| Formula | Space group | Method | Result |
|---|---|---|---|
| Hf3Sb | Pm-3n | PET-MAD-S 1.6 (machine-learned potential) | formation energy per atom -0.4 eV per atom |
| thallium(I) orthovanadate | Imm2 | DFT-r2SCAN | longest V–X distance (X = first-shell neighbor) 1.730 Å |
| Mg2YLu2In | P3m1 | DFT-HSE06 | calculated VBM–CBM gap 0.0 eV |
| Ti6InPb | Pm-3 | PET-OMAD-S (machine-learned potential) | longitudinal sound velocity vl (polycrystalline) 4.542 km/s; transverse sound velocity vt of the polycrystalline aggregate 2.068 km/s; Debye temperature (elastic) 266.9 K |